First-principles data

At the HSE06 level, AgCuIn2Sn2S8 in Imm2 shows a high-frequency dielectric constant of 7.11, a n of 2.67, a n_max − n_min of 0.044, a sub-bandgap reflectance of 0.207 and a clamped-ion polarisability of 48.7 Å³ per formula unit.

At the r²SCAN and HSE06 level, monoclinic CaN in C2/m, #12 shows a high-frequency dielectric constant of 6.02, an ionic dielectric constant of 6.46, a n of 2.45, a n_max − n_min of 0.370, a sub-bandgap reflectance of 0.177 and a clamped-ion polarisability of 5.24 Å³ per formula unit.

According to r²SCAN and r²SCAN+rVV10, rhombohedral InGeTe3 in R-3, #148 has a high-frequency dielectric constant of 11.8, an ionic dielectric constant of 6.12, a n of 3.43, a n_max − n_min of 0.695, a sub-bandgap reflectance of 0.301 and a clamped-ion polarisability of 29.7 Å³ per formula unit.

According to r²SCAN and r²SCAN+rVV10, Sr4Bi2O in I4mm has a high-frequency dielectric constant of 8.10, an ionic dielectric constant of 14.5, a n of 2.85, a n_max − n_min of 0.110, a sub-bandgap reflectance of 0.230 and a clamped-ion polarisability of 36.7 Å³ per formula unit.

At the r²SCAN and r²SCAN+rVV10 level, SnTe2Se6 in C2/m shows a high-frequency dielectric constant of 16.0, an ionic dielectric constant of 44.7, a n of 4.00, a n_max − n_min of 1.259, a sub-bandgap reflectance of 0.360 and a clamped-ion polarisability of 49.0 Å³ per formula unit.

According to HSE06, orthorhombic Ca2CuO3 in Immm, #71 has a high-frequency dielectric constant of 4.16, a n of 2.04, a n_max − n_min of 0.300, a sub-bandgap reflectance of 0.117 and a clamped-ion polarisability of 9.12 Å³ per formula unit.

According to HSE06, Cs2GeSe4 in C2/m has a high-frequency dielectric constant of 4.14, a n of 2.03, a n_max − n_min of 0.176, a sub-bandgap reflectance of 0.116 and a clamped-ion polarisability of 30.4 Å³ per formula unit.

At the r²SCAN+U and HSE06 level, orthorhombic Li3FeF6 shows a high-frequency dielectric constant of 2.16, an ionic dielectric constant of 6.34, a n of 1.47, a n_max − n_min of 0.034, a sub-bandgap reflectance of 0.036 and a clamped-ion polarisability of 6.70 Å³ per formula unit.

At the r²SCAN+U and HSE06 level, monoclinic Ba(VO)2(PO4)2 in P21/c, #14 shows a high-frequency dielectric constant of 3.09, an ionic dielectric constant of 5.67, a n of 1.76, a n_max − n_min of 0.058, a sub-bandgap reflectance of 0.076 and a clamped-ion polarisability of 19.2 Å³ per formula unit.

According to HSE06, tetragonal Ag2BeSnSe4 in I-4, #82 has a high-frequency dielectric constant of 7.33, a n of 2.71, a n_max − n_min of 0.010, a sub-bandgap reflectance of 0.212 and a clamped-ion polarisability of 31.2 Å³ per formula unit.

At the HSE06 level, LiTcO4·3H2O in P63mc shows a high-frequency dielectric constant of 2.69, a n of 1.64, a n_max − n_min of 0.069, a sub-bandgap reflectance of 0.059 and a clamped-ion polarisability of 11.9 Å³ per formula unit.

According to HSE06, FeGe4P4 in P1 has a high-frequency dielectric constant of 14.2, a n of 3.76, a n_max − n_min of 0.202, a sub-bandgap reflectance of 0.336 and a clamped-ion polarisability of 30.3 Å³ per formula unit.

At the HSE06 level, LiDyP4O12 in C2/c shows a high-frequency dielectric constant of 2.55, a n of 1.60, a n_max − n_min of 0.019, a sub-bandgap reflectance of 0.053 and a clamped-ion polarisability of 17.9 Å³ per formula unit.

When KCl (Fm-3m) is measured, the electronic permittivity is 2.17 and the refractive index is 1.48 (293 K). At the r²SCAN and r²SCAN+rVV10 level, sylvite (KCl) shows a high-frequency dielectric constant of 2.28, an ionic dielectric constant of 2.22, a n of 1.51, a n_max − n_min of 0.000, a sub-bandgap reflectance of 0.041 and a clamped-ion polarisability of 4.32 Å³ per formula unit.

According to r²SCAN and r²SCAN+rVV10, tetradymite-type Bi2Te2Se in R-3m, #166 has a high-frequency dielectric constant of 19.9, an ionic dielectric constant of 40.5, a n of 4.46, a n_max − n_min of 0.963, a sub-bandgap reflectance of 0.402 and a clamped-ion polarisability of 34.1 Å³ per formula unit.

At the r²SCAN+U and HSE06 level, Ba2FeGe2O7 in P-421m shows a high-frequency dielectric constant of 3.04, an ionic dielectric constant of 6.31, a n of 1.74, a n_max − n_min of 0.002, a sub-bandgap reflectance of 0.073 and a clamped-ion polarisability of 19.2 Å³ per formula unit.